DFT results

[MGGAC] Na2CdSiSe4 [I-42m]: threshold energy for strong absorption (10 per micrometer) = 3.732 eV, reflectance at 589 nm = 13.58 %, index of refraction n for 589 nm light = 2.167, imaginary refractive index (589 nm) = 0.000, index of refraction n for 193 nm light = 2.221, imaginary refractive index (193 nm) = 0.946
[TM] ordered CdS₀.₈Se₀.₂ [I4/m], uniaxially strained by -2% along [001]: threshold energy for strong absorption (10 per micrometer) = 2.685 eV, reflectance at 589 nm = 30.60 %, index of refraction n for 589 nm light = 3.471, imaginary refractive index (589 nm) = 0.124, index of refraction n for 193 nm light = 1.569, imaginary refractive index (193 nm) = 1.913
[BEEF-vdW] Zn8SeTe7 [Pmm2]: threshold energy for strong absorption (10 per micrometer) = 2.416 eV, reflectance at 589 nm = 30.52 %, index of refraction n for 589 nm light = 3.449, index of refraction n for 193 nm light = 1.457
[rev-vdW-DF2] SeO₂ [P4₂/mbc], shear strain of +4.5% between the [110] and [001] directions: threshold energy for strong absorption (10 per micrometer) = 3.765 eV, reflectance at 589 nm = 16.27 %, index of refraction n for 589 nm light = 2.352, imaginary refractive index (589 nm) = 0.000, index of refraction n for 193 nm light = 1.529, imaginary refractive index (193 nm) = 1.368; vs experiment: unstrained SeO2 (P42/mbc): refractive index 1.76 (at 589 nm)